Calculated properties

Within r²SCAN0, rutile-type VF2 (+0.5% biaxial strain in the (001) plane) is found to have a largest on-site spin moment of 2.738 μ_B.

PbSiO3 [No. 221] was studied in revPBE, where its VRH Poisson's ratio equals 0.244, its longitudinal wave velocity of the polycrystalline aggregate equals 6.146 km s⁻¹, its shear sound speed (polycrystalline) equals 3.575 km s⁻¹ and its Debye characteristic temperature from elastic data equals 534.5 K.

Within DFT (PBEsol), a two-dimensional structure of Al2SeS (remark: doubtful) is found to have a valence band maximum below the vacuum level of 6.09 eV.

MgGeN2 [No. 166] was studied in LAK, where its atomic volume equals 9.5 Å³ per atom.

CsRbAg4I6 [No. 38] (-1.2% uniaxial strain along [010]) was studied in DFT (PBEsol), where its lattice parameter a equals 5.817 angstrom, its b lattice parameter equals 11.07 angstrom, its lattice parameter c equals 14.07 angstrom, its theoretical density equals 5.174 g/cm^3, its average nearest-neighbor distance ⟨dNN⟩ equals 2.969 angstrom and its d_min(I–first shell) equals 2.773 angstrom.

Within DFT (PBE), LiCr2InF8 [No. 97] (-2.4% biaxial strain in the (001) plane) is found to have a largest on-site spin moment of 3.661 μ_B, an E(ε) − E(0) of 6.964 meV/atom and a mean in-plane stress (negative in compression) of -3.399 GPa.

Within SevenNet-l3i5 (machine-learned potential), Hg4S3Se [No. 156] is found to have a bulk modulus B of 47 GPa.

A two-dimensional structure of GeSb2STe3 (-1.6% uniaxial strain along a shortest lattice vector) was studied in DFT (PBEsol), where its average nearest-neighbor distance ⟨dNN⟩ equals 2.865 angstrom, its vertical distance between the top and bottom atoms equals 10.50 angstrom, its d_min(Ge–first shell) equals 2.763 angstrom, its longest Ge bond length in the first coordination shell equals 2.780 angstrom and its in-plane lateral strain equals 0.377 %.